Simulation summary

[GGA-PBEsol] Co4Fe3Ni (P-4m2), pressure: 3 GPa (remark: doubtful): magnetocrystalline anisotropy per atom (positive favours an easy axis over an easy plane) = -0.030 meV/atom, magnetocrystalline anisotropy constant K (K > 0 for an easy axis) = -0.456 MJ/m³
[HSE] MgGa2HfO6 (R3), -1.5% uniaxial strain parallel to [0001]: theoretical minimum direct band gap = 5.585 eV, E_strain = 1.869 meV/atom, σ (uniaxial, tension positive) = -3.626 GPa
[rVV10] ZnY2GeN4 (I-42m): V/N = 15.4 Å^3/atom
[PBEsol+DMFT] Pt4NiHg (P4/mmm): largest long-lived d-shell local moment in the paramagnetic state = 0.382 μB, maximum short-time (τ = 0) d-shell moment = 1.064 μB, m*/m_band = 1.341
[r²SCAN] YAlGeO5 (Pbam), +4.5% biaxial strain parallel to (010), zero out-of-plane strain: E_strain = 51.97 meV/atom, ⟨σ∥⟩ (tension positive) = 15.99 GPa
[DFT-LDA] Nb2W2CN2 (C2), C2-ordered: near-Fermi-level density of states (DOS, window half-width ≈ 0.4 eV) = 0.361 states/eV per atom
[r2SCAN+rVV10] CH8N4O4Te (P-1), +1% biaxial strain in the (100) plane: harmonic mean of the directional hole effective masses = 2.522 m0, E_strain = 0.083 meV/atom, ⟨σ∥⟩ (tension positive) = 0.083 GPa
[GW (G0W0 from r2SCAN)] GaSF (P3m1), pressure: 1 GPa: theoretical bandgap = 5.47 eV
[r²SCAN] Ag3In2 (P-3m1): V/N = 21.1 Å^3/atom
[rev-vdW-DF2] HfZr2S5Te (P1), P1 order with 44% unlike pairs: V/N = 24.1 Å^3/atom
[r²SCAN] PdFe8Pt (Cmmm): theoretical bandgap = 0.00 eV
[DFT-LDA] SnSiSe (P4/nmm): near-Fermi-level density of states (DOS, window half-width ≈ 0.2 eV) = 0.288 states/eV per atom
[r²SCAN] Mo3Co3Cu (R3m), pressure: 16 GPa (remark: doubtful): V/N = 12.4 Å^3/atom
[GGA-PBEsol] Cs2PdH6 (Fm-3m), lattice parameters set to Rb2PdH6 values: bulk elastic modulus = 25 GPa
[MACE-MPA-0 (machine-learned potential)] SnMg4O5 (I4/mmm): bulk elastic modulus = 100 GPa
[HSE] Hf6CN2 (P-31m): V/N = 15.9 Å^3/atom